compound, system, theory, remark, substitutional tantalum energy relative to the most stable tantalum state there [eV]
diffusion of Ta along the coincidence interface between Rh(111) and Ti-terminated TiN(111), "coincidence-site match of 16:13 surface cells, θ = 13.9°, TiN strain -0.4%, -0.4%", RPBE, the same calculation in r2SCAN missed its lab check; an idealized interface, 0.00